[DFT-r2SCAN] Be2Rh (space group Fd-3m, cubic): volume = 9.6 Å³ per atom
[r2SCAN+rVV10] Li4CdP2 (space group R3m): volume = 16.1 Å³ per atom
[r2SCAN+rVV10] Zn2PoO3F2 (space group P-1): net moment = 0.00 μB per atom
[r2SCAN+rVV10] Ir2Ba (space group P6/mmm, hexagonal): volume = 25.5 Å³ per atom
[DFT-PBEsol] NiSr7Ge (space group P-6m2, hexagonal): volume = 42.6 Å³ per atom
[DFT-r2SCAN] MgCl2O4 (space group P2_1/c, monoclinic): electronic permittivity = 2.78
[r2SCAN+rVV10] Sn14Ag3Rb4Sb6 (space group Pm-3, cubic), spin-unpolarized: energy of formation = -0.16 eV per atom
[DFT-r2SCAN] NbHg2AgF6 (space group P-31m, trigonal): least plasma energy over polarisations = 0.07 eV, share of sunlight that a flat surface absorbs = 52 %, plasmonic quality −ε1/ε2 at 633 nm = 0.90, reflectance at 633 nm = 48 %, transmittance of daylight through a film 10 nm thick = 75 %